DFT results

cubic ZrO2 (110) on top of corundum-type Cr2O3 (01-12) / r2SCAN+rVV10 / interface separation energy 2.17 J/m2 / shortest interatomic distance across the interface 1.92 Å / interface dipole potential step ΔV -0.98 eV
trigonal Sc2C (01-11) on top of wurtz-stannite AgCd2GaS4 (100) / r2SCAN+rVV10 (remark: this method failed a lab check: work of separation) / interface separation energy 2.41 J/m2
rhombohedral Sb (0001) on top of trigonal La2O3 (0001) / r2SCAN+rVV10 (remark: this method failed a lab check: work of separation) / interface separation energy 0.33 J/m2
t-ZrO2 (101) on top of rhombohedral NaRhO2 (0001) / r2SCAN+rVV10 / interface separation energy 0.52 J/m2 / shortest interatomic distance across the interface 2.28 Å / interface dipole potential step ΔV 1.05 eV
P63/mmc LiNbO2(0001) on R-3m SrZrN2(10-14) / r2SCAN+rVV10 / interface separation energy 1.56 J/m2 / shortest interatomic distance across the interface 1.90 Å / interface dipole potential step ΔV -1.21 eV
trigonal ZrSe2 (0001) on top of tetragonal MgF2 (110) / r2SCAN+rVV10 / interface separation energy 0.24 J/m2 / shortest interatomic distance across the interface 2.96 Å / interface dipole potential step ΔV 0.07 eV
Pm-3m Sr3BiN(110) on Imma MgB7(011) / r2SCAN+rVV10 / interface separation energy 1.43 J/m2 / shortest interatomic distance across the interface 2.07 Å / interface dipole potential step ΔV -3.19 eV
Pm-3m YMg(110) on P-4m2 Si3Ge(112) [diamond structure (110)] / r2SCAN+rVV10 (remark: this method failed a lab check: work of separation) / interface separation energy 2.99 J/m2